additional Pb atom in porous low-k organosilicate (SiCOH) containing two CH3 groups for every three Si, charge +1, mean over cells / PBEsol on r2SCAN geometries (remark: not checked against measurements; the glass is a bond-switching model; a saddle is unconfirmed) / migration energy barrier to a distance of 10 Å, referenced to the lowest site 0.70 eV